Task: estimate the r2SCAN result for a (100) slab of V-W compound V5W3 [Cmmm] (top layer VW3, then 4 V).
Answer: work function 4.90 eV

Task: estimate the r2SCAN result for a (101) slab of Gd-Fe-Al compound GdFe4Al8 [I4/mmm] (top layer Al, then Fe2Al2).
Answer: work function 4.28 eV

Q: What does r2SCAN give for the (110) surface of FeNiAl2 [P4/mmm] (ending in half a plane of FeNi over 2 Al)?
A: The work function is 4.03 eV.

Task: estimate the r2SCAN result for a (0001) slab of barium nickel phosphide BaNi9P5 [P63/mmc] (top layer half a layer of Ba, then P).
Answer: work function 3.38 eV

Task: estimate the r2SCAN result for a (001) slab of zirconium copper silicide Zr4CuSi4 [C2/m] (top layer ZrSi, then ZrSi and Cu).
Answer: work function 3.63 eV

Q: What does r2SCAN give for a (0001) slab of Y-Rh-Ga-Al compound YRh4Ga2Al [R-3m] (top layer half a layer of Y, then Rh)?
A: The work function is 2.55 eV.

Task: estimate the r2SCAN result for the (10-10) surface of D019 Ti3Ga [P63/mmc] (ending in TiGa over 2 Ti).
Answer: work function 4.11 eV

Task: estimate the r2SCAN result for a (100) slab of Zr4CN3 [Pm-3m] (top layer Zr2CN, then Zr2N2).
Answer: work function 2.73 eV

Task: estimate the r2SCAN result for a (01-15) slab of Sc2TeSe [R3m] (top layer Te, then ScSe).
Answer: work function 3.43 eV

Q: What does r2SCAN give for a (110) slab of holmium cobalt germanide HoCoGe2 [Cmcm] (top layer Ho, then Ge)?
A: The work function is 3.55 eV.

Task: estimate the r2SCAN result for a (10-10) slab of Mn-Co-Al compound MnCo3Al2 [P-3m1] (top layer MnCo2Al, then Co2Al2).
Answer: work function 4.31 eV

Task: estimate the r2SCAN result for a (10-10) slab of HP-LaPdSn (top layer La, then Pd).
Answer: work function 2.71 eV

Task: estimate the r2SCAN result for a (100) slab of copper scandium oxide Cu5Sc5O13 [P1] (top layer O, then Sc).
Answer: work function 6.38 eV

Q: What does r2SCAN give for a (10-11) slab of Y-Ni-Al compound YNi3Al9 [R32] (top layer Al, then Al and Ni)?
A: The work function is 4.54 eV.

Q: What does r2SCAN give for the (110) surface of HoNiB4 [I4/mmm] (ending in B over Ho)?
A: The work function is 3.60 eV.

Q: What does r2SCAN give for the (101) surface of La3NiSi3 [Imm2] (ending in La over Ni)?
A: The work function is 2.75 eV.